Compound & Symmetry & System & Method & Remark & Theoretical E$_g$ (direct) [eV] & observed \\
\hline
trigonal Cd$_3$Zn$_3$S$_5$Se & P3m1 & ε_[11$\bar{2}$0] = +1%, uniaxial & HSE06@PBE & - & 2.189 & - \\
trigonal ZnSiN$_2$ (zinc silicon nitride) & P3m1 & +2.25% shear deformation between [11$\bar{2}$0] and [1$\bar{1}$00] & GW (G0W0 from PBE) & - & 1.662 & - \\
rhombohedral In$_2$Ga$_2$P$_3$As & R3m & +3% (0001) biaxial strain & HSE06 & - & 0.816 & - \\
α-lanthanum metaborate & - & - & HSE06@PBE & - & 8.005 & - \\
Li2TaNbO6 & R3 & - & PBEsol & - & 4.123 & - \\
orthorhombic SnO (tin monoxide) & Pmn2$_1$ & +2.4% (010) biaxial strain & HSE06@PBE & - & 2.928 & unstrained SnO (P4/nmm): smallest direct gap 2.27 eV \\
trigonal InGaAlAs$_3$ (indium gallium aluminum arsenide) & P3m1 & - & GW (G0W0 from PBE) & - & 0.895 & - \\
InGaO3 & R32 & -1.5% biaxial strain in the (11-20) plane, other dimensions held & optB88-vdW & - & 1.734 & unstrained InGaO3 (β-Ga2O3 type, C2/m): band gap 3.3 eV (approximate) \\
trigonal Sn$_3$SeTe$_2$ & P$\bar{3}$m1 & - & PBE0 & doubtful: the step to a band edge, which was taken from another method's bands, may not hold here & 0.333 & - \\
rutile titanium dioxide & - & - & GW (G0W0 from PBEsol) & - & 3.262 & smallest direct gap 3.2 eV (rutile) \\
monoclinic SnGeSb$_4$Te$_8$ & C2/m & - & r2SCAN & - & 0.313 & - \\
GaBAsSb & R3m & - & HSE06 & - & 1.429 & - \\
orthorhombic ordered Hf$_{0.25}$Ti$_{0.75}$O$_2$ & Cmmm & -1% (001) biaxial strain & HSE06 & - & 3.701 & - \\
trigonal GaBP$_2$ & P3m1 & - & WC & - & 0.993 & - \\
cubic Na$_2$Cd$_3$Se$_4$ (sodium cadmium selenide) & P$\bar{4}$3m & - & HSE06@PBE & - & 1.777 & - \\
Mo4S5Se3 & Pm & Pm order with 50% unlike pairs & HSE06 & - & 1.750 & - \\